Calculated properties

| crystal | space group | method | optical dielectric constant (real part, 633 nm) | optical dielectric constant (imaginary part, 633 nm) |
|---|---|---|---|---|
| Ca2Cu | Pnma | DFT-r2SCAN | -12 | 8.3 |